Simulation summary

| compound | symmetry | system | theory | median free path (heat carriers) [nm] | median speed (heat carriers) [km/s] | median lifetime (heat carriers) [ps] |
|---|---|---|---|---|---|---|
| SrCa₄S₅ | C2/m, no. 12 | at 600 K | r2SCAN meta-GGA | 16 | 3.1 | 4.9 |
| Ga2SiTe | I-42d | at 600 K | r2SCAN+rVV10 | 74 | 2.2 | 29 |
| V₂Si₄O₁₁ | P1̄, no. 2 | at 300 K | r2SCAN+U | 35 | 3.6 | 7.3 |
| TlAgZnF₆ | P3̄1c, no. 163 | at 300 K | r2SCAN meta-GGA | 6.5 | 1.3 | 4.4 |